First-principles data

compound, system, theory, remark, result
bare amorphous InGaZnO4 substrate, "surface Zn atom (bonded to 3 O, and to Cl of the adsorbate; 1.5 Å below the adsorbate-free surface's top heavy atom) beside intact adsorbed Cl2, areal coverage of 0.86 per square nanometer", r2SCAN ΔSCF on r2SCAN+rVV10 geometries, "its lab check passed, but had no case like this; one small patch, and a learned potential made the glass; partly dissociated, with a bond stretched by over 18%; at best metastable, as a reacted form is lower", EB(Zn 2p3/2) − EB(substrate Zn 2p3/2) 0.36 eV; initial-state term of ΔEB(Zn 2p3/2) relative to the substrate line 0.19 eV; final-state contribution to the Zn 2p3/2 core-level shift relative to the substrate peak 0.17 eV
α-cristobalite SiO2(101) with 4.9 Q³ silanols/nm², "C atom (in C3H9O3Si; bonded to 3 H and Si; one of 2 alike) of the adsorbed product of the step O-SiMe3* + O3 → O-SiMe2(CH2-OOOH)* (earlier: SiMe3(NMe2) binds at O-H and loses NMe2 as HNMe2), areal coverage of 0.61 per square nanometer", PBEsol ΔSCF on r2SCAN+rVV10 geometries, "its lab check passed, but had no case like this; the product may have lower forms", "C 1s binding energy (referenced to the vacuum level of the adsorbate-free surface, calibrated to one measured line) 289.71 eV"